Computed values

## 5-layer stack of WS2 in AbA BcB CaC AcA CaC stacking, sites lettered from the bottom, anions in capitals
HSE06 on r2SCAN+rVV10 geometries results
remark: not checked against measurements
VBM at Γ relative to the vacuum level above: -5.545 eV
fraction of the VBM probability density in layer 1 from the bottom: 3 %
fraction of the VBM probability density in layer 2 from the bottom: 21 %
fraction of the VBM probability density in layer 3 from the bottom: 39 %
fraction of the VBM probability density in layer 4 from the bottom: 30 %
fraction of the VBM probability density in layer 5 from the bottom: 7 %